Fe7Co2 (space group P-3m1, trigonal), Au atom occupying a Fe lattice site (Au_Fe) (next to 4 Co and 4 Fe), substitution level 1/28
functional: SevenNet-l3i5 (machine-learned potential)
substitutional energy: 0.22 eV

La4GeAs2 (space group I-42d, tetragonal), Al atom occupying an As lattice site (Al_As), substitution level 1/8
functional: HSE06 hybrid DFT
remark: doubtful: it includes the strain energy of another functional's geometry
substitutional energy: 2.88 eV

Ga4AlP3As2 (space group R3m), In substituting for Ga (site 1 of 4), 1 in 16
functional: r2SCAN+D4
substitutional energy: 0.55 eV

YGaAl2N4 (space group Pm, monoclinic), Ge atom occupying a Ga lattice site (Ge_Ga), substitution level 1/4
functional: r2SCAN meta-GGA
substitutional energy: 2.24 eV